DFT results

[r²SCAN+rVV10] trigonal Mg2TeSe in #156, T = 300 K: Λ_median of heat-carrying phonons = 76 nm, median speed of heat-carrying phonons = 1.9 km/s, median heat-carrier lifetime = 40 ps
[r²SCAN+rVV10] tetragonal NdTeCl in #129, T = 300 K: Λ_median of heat-carrying phonons = 12 nm, median speed of heat-carrying phonons = 2.2 km/s, median heat-carrier lifetime = 7.0 ps
[r²SCAN+rVV10] Cs2PbO2 in P-1, at 300 K: Λ_median of heat-carrying phonons = 13 nm, median speed of heat-carrying phonons = 1.3 km/s, median heat-carrier lifetime = 10 ps
[DFT (r2SCAN)] L12 Ni3Cu, T = 300 K: Λ_median of heat-carrying phonons = 14 nm, median speed of heat-carrying phonons = 2.8 km/s, median heat-carrier lifetime = 5.0 ps
[r²SCAN+U] trigonal Ba2Zn2Ga2Cr7Sn2O22 in #164, T = 600 K: Λ_median of heat-carrying phonons = 17 nm, median speed of heat-carrying phonons = 3.0 km/s, median heat-carrier lifetime = 5.9 ps
[DFT (r2SCAN)] monoclinic Cu3TaTeSe2S in #8, T = 300 K: Λ_median of heat-carrying phonons = 79 nm, median speed of heat-carrying phonons = 1.8 km/s, median heat-carrier lifetime = 40 ps
[DFT (r2SCAN)] cubic Ti8ON7 in #225, T = 300 K: Λ_median of heat-carrying phonons = 220 nm, median speed of heat-carrying phonons = 5.3 km/s, median heat-carrier lifetime = 29 ps
[r²SCAN+rVV10] monoclinic HfTiS6 in #6, T = 300 K: Λ_median of heat-carrying phonons = 52 nm, median speed of heat-carrying phonons = 2.6 km/s, median heat-carrier lifetime = 17 ps
[r²SCAN+U] hexagonal delafossite silver iron oxide, T = 300 K: Λ_median of heat-carrying phonons = 56 nm, median speed of heat-carrying phonons = 3.6 km/s, median heat-carrier lifetime = 14 ps
[r²SCAN+rVV10] hexagonal BaIn2P2 in #194, T = 600 K: Λ_median of heat-carrying phonons = 27 nm, median speed of heat-carrying phonons = 2.2 km/s, median heat-carrier lifetime = 14 ps
[DFT (r2SCAN)] BaSi7P10 in P1, at 600 K: Λ_median of heat-carrying phonons = 31 nm, median speed of heat-carrying phonons = 3.1 km/s, median heat-carrier lifetime = 9.1 ps
[r²SCAN+rVV10] orthorhombic diyttrium triselenide (Y2Se3) in #70, T = 300 K: Λ_median of heat-carrying phonons = 56 nm, median speed of heat-carrying phonons = 2.1 km/s, median heat-carrier lifetime = 23 ps